{"formula": "cubic In2O3", "case": "Zn dopant on an In site, 6-fold O-coordinated In site, mean distance 2.19 Å, total magnetic moment 2 μB for q = +1 and 1 μB for q = 0", "xc": "HSE06 + one-dimensional multiphonon theory", "remark": "the same atoms are lower as another defect; the host also self-traps holes; such values missed their lab check badly, and real capture can be far faster", "direct nonradiative multiphonon hole capture cross section at T = 300 K, initial charge state 0 [cm²]": 2.5e-15, "direct nonradiative multiphonon hole capture cross section at T = 150 K, initial charge state 0 [cm²]": 3.8e-15, "direct nonradiative multiphonon hole capture cross section at T = 450 K, initial charge state 0 [cm²]": 1.9e-15, "hole capture coefficient Cp at 300 K by direct multiphonon capture, initial charge state 0 [cm³/s]": 1.3e-08, "apparent activation energy Eσ for hole capture at charge 0, from the cross-section near 300 K [eV]": -0.02}
{"formula": "wurtzite GaN", "sg": "P63mc", "case": "Mg on Ga's site next to a vacancy of Ga, net spin 0 μB at charge 0 and 1 μB at charge -1, in a metastable form at charge -1", "xc": "DD-r2SCAN + one-dimensional multiphonon theory with HSE06 coupling", "remark": "a lower electronic state was found; other routes probably dominate; such values missed their lab check badly, and real capture can be far faster", "direct nonradiative multiphonon hole capture cross section at T = 300 K, initial charge state -1 [cm²]": 6.4e-19}